Computed values

zirconia (space group Pca2$_1$), Ge substituting for Zr, in the growth that favours it most, with chemical potentials relative to the elements of -3.51 eV for Ge and -8.99 eV for Zr by r²SCAN with HSE06 band edges + a polaron self-interaction correction (remark: not checked against measurements) -> formation energy at the VBM for charge state +1 0.57 eV
gold (space group Fm$\bar{3}$m), suspended (110)-oriented film, 3.06 nm in thickness,, 21 atomic layers, 300 K, current along [001] by PBEsol + non-self-consistent spin-orbit coupling on rescaled r²SCAN geometries (remark: not checked against measurements) -> ballistic conductance per unit width at E − E$_F$ = -0.2 eV 25.6 G₀/nm, ballistic conductance per unit width at E − E$_F$ = -0.1 eV 25.7 G₀/nm, ballistic conductance per unit width at E − E$_F$ = +0.1 eV 29.0 G₀/nm, ballistic conductance per unit width at E − E$_F$ = +0.2 eV 28.8 G₀/nm
an antiparallel bilayer of SnSe2 sliding from AbC AcB to AbC BaC stacking, at -4% biaxial strain, sites lettered from the bottom, anions in capitals by rev-vdW-DF2 (remark: not checked against measurements; sensitive to the choice of valence shells) -> binding energy between the layers 18.81 meV Å⁻², potential energy barrier for sliding one layer over the other 18.31 meV per unit cell, lateral sliding barrier divided by the in-plane cell area 1.557 meV Å⁻², τ$_{max}$ for interlayer sliding 369 MPa
a-Si$_3$N$_4$ with an areal density of 4.3 per nm² for NH$_2$ and 4.3 per nm² for NH, tetrakis(tert-butoxo)hafnium adsorbed on a full inhibitor layer of acetylacetone (enol) (bound by Hacac + NH2* → C5H7O2* + NH3; 3.4 per nm²), 1.16 nm² cell by rev-vdW-DF2//r²SCAN+rVV10 (remark: not checked against measurements; crowded by its periodic images; one patch of a glass that a learned potential made; the slab has a lower form) -> molecular ΔE$_{ads}$ (negative for binding) -0.89 eV
electron-impact fragmentation of TiCl$_3$(NCO) gas into the positive ion TiCl$_3$⁺ and the negative ion NCO⁻ by PBE0-D3(BJ)//ωB97X-D3(BJ) (remark: not checked against measurements) -> 0 K thermochemical threshold energy 9.54 eV
Hf$_{0.5}$Zr$_{0.5}$O$_2$ (polar orthorhombic Pca2₁) doped with Be on 9.38% of the cation sublattice and charge-balanced by vacancies on 4.69% of O sites, stress-free, one quasi-random Zr15Hf14Be3O61 cell by r²SCAN+rVV10 -> volume per cation site 33.21 Å³, average polar distortion amplitude per anion, measured from the fluorite positions 0.223 Å
third intermediate in the aqueous cleavage of the Si-N bond of Si(NH2)(OH)2-N(SiH3)2 (a cluster model of silicon nitride) by acid hydrolysis with H3O⁺, 3 further explicit waters, etchant at 1 mol/L, associative path; at this point: adduct by ωB97M-V/SMD//B3LYP-D4 -> Si-N Wiberg bond order (bond to the leaving group) 0.44, intrinsic atomic orbital partial charge on the central silicon atom 1.83 e, IAO partial charge of the leaving nitrogen atom -1.09 e
the gas-phase dissociative ionization e⁻ + BCl(OEt) → BCl⁺ + OEt + 2 e⁻ by ωB97M-V//ωB97X-D3(BJ) (remark: not checked against measurements; a structure keeps a stray imaginary mode) -> 0 K thermochemical threshold energy 13.93 eV